{"formula": "orthorhombic calcium magnesium cadmium oxide CaMg2CdO4", "sg": "Cmmm, no. 65", "xc": "PBEsol", "average ε∞": 4.066, "zero-frequency electronic refractive index (directional average)": 2.016}
{"formula": "rhombohedral magnesium mercury zinc telluride Mg2Hg2ZnTe5", "sg": "R3m, no. 160", "xc": "r2SCAN", "electron effective mass m* [m_0]": 0.07}
{"formula": "tetragonal Ba1 N2 Si1", "sg": "I-42d, no. 122", "xc": "r2SCAN", "remark": "without LO-TO splitting", "highest phonon wavenumber at q = 0 (without LO–TO splitting) [1/cm]": 996}
{"formula": "orthorhombic Hf-Pt-Pd compound Hf2PtPd", "sg": "Amm2, no. 38", "xc": "PBEsol", "formation enthalpy [eV atom⁻¹]": -0.90}
{"formula": "tetragonal Mn-Mo-Co compound Mn3MoCo4", "sg": "I4/mmm, no. 139", "xc": "MACE-MPA-0 (machine-learned potential)", "incompressibility [GPa]": 126}
{"formula": "hexagonal ReTe2 (rhenium ditelluride)", "sg": "P63/mmc, no. 194", "xc": "r2SCAN", "remark": "doubtful: it includes the strain energy of another functional's geometry", "formation enthalpy [eV atom⁻¹]": 0.15}
{"formula": "orthorhombic Ta-Nb-Mo-Pt compound Ta2Nb2Mo3Pt", "sg": "Pmmm, no. 47", "xc": "r2SCAN", "formation enthalpy [eV atom⁻¹]": -0.29}
{"formula": "orthorhombic Ba-Pt-Au compound BaPtAu4", "sg": "Cmmm, no. 65", "case": "at a pressure of 1 GPa", "xc": "SevenNet-0 (machine-learned potential)", "wavenumber of the lowest-lying optical phonon at the Brillouin zone centre (negative if imaginary) [1/cm]": 21.66}
{"formula": "HfTaNbC3", "sg": "P3m1", "case": "+2.4% biaxial strain in the (11-20) plane, other dimensions held", "xc": "HSE06", "DOS within ~0.2 eV of EF [states/eV per atom]": 0.229}
{"formula": "La3C2", "sg": "P-3m1", "xc": "PBEsol", "DOS within ~0.2 eV of EF [states/eV per atom]": 0.500, "G_VRH [GPa]": 15.60, "Hill-averaged Young's modulus [GPa]": 41.21, "C11 [GPa]": 103.1, "C12 [GPa]": 36.42, "C13 [GPa]": 11.60}
{"formula": "Cd2Sn2P3Sb", "sg": "C2", "case": "+3% biaxial strain in the (010) plane", "xc": "PBEsol", "remark": "without LO-TO splitting", "highest phonon wavenumber at q = 0 (without LO–TO splitting) [1/cm]": 308}
{"formula": "orthorhombic Hf-Ti-Nb-Pd compound HfTiNbPd", "sg": "Cmm2, no. 35", "xc": "HSE06", "V/N [Å³/atom]": 17.7}